{"formula": "Sc3IrGa3", "sg": "C2/m", "xc": "r2SCAN meta-GGA", "electronic density of states near the Fermi level (within about 0.4 eV) [states/eV per atom]": 0.613}
{"formula": "Ni2Se3", "sg": "R-3c", "xc": "r2SCAN meta-GGA", "remark": "doubtful: it includes the strain energy of another functional's geometry", "formation enthalpy [eV/atom]": -0.30}
{"formula": "SrAg6F8", "sg": "R-3", "case": "neutral fluorine vacancy (7-fold site), vs. pure elements, 30 atoms/cell", "xc": "HSE06 hybrid DFT", "remark": "doubtful: it includes the strain energy of another functional's geometry", "E_form [eV]": 2.53}
{"formula": "MgCdZn2O4", "sg": "P-42m", "case": "neutral zinc on the magnesium site, 32 atoms/cell", "xc": "r2SCAN meta-GGA", "average outward displacement of the defect's nearest neighbors [Å]": 0.009, "maximum atomic displacement in the host lattice [Å]": 0.015}
{"formula": "Z phase (TaCrN)", "case": "(101) surface, slab thickness = 11.1 Å", "xc": "r2SCAN meta-GGA", "mean nearest-neighbor separation [Å]": 2.082, "distance between the top and bottom atomic planes of the slab [Å]": 10.32, "closest atom–atom distance [Å]": 1.956}
{"formula": "Al2SbBi", "sg": "I-42d", "case": "(110) surface, slab thickness = 8.8 Å", "xc": "vdW-DF2", "ionization potential (IP) [eV]": 4.63}
{"formula": "V2Sn2S5Se3", "sg": "Pm", "case": "substitutional chlorine on the selenium site (site 2 of 3), 1 in every 6 substituted", "xc": "r²SCAN+D3(BJ)", "remark": "doubtful: the cells may differ in a second way, such as a distortion that only some of them made, so their differences needn't come from the stated change", "electronic density of states near the Fermi level (within about 0.4 eV) [states/eV per atom]": 0.345, "spin polarisation near the Fermi level [%]": 73.13}
{"formula": "A15 Cr3Ge", "case": "substitutional tungsten on the chromium site, 1 in every 24 substituted", "xc": "r2SCAN meta-GGA", "a [Å]": 4.568, "average distance from the impurity site to the 14 nearest atoms [Å]": 2.681, "ΔV/V (per-atom volumes) [%]": 1.435}